{"compound": "SiTe₂ (silicon ditelluride)", "space_group": "I4/mcm", "system": "at p = 4.5 GPa", "method": "LDA", "DOS within ~0.2 eV of EF [states/eV per atom]": 0.498}
{"compound": "PdSe₂ (palladium diselenide)", "space_group": "Pnnm", "method": "PBEsol", "DOS within ~0.2 eV of EF [states/eV per atom]": 0.560}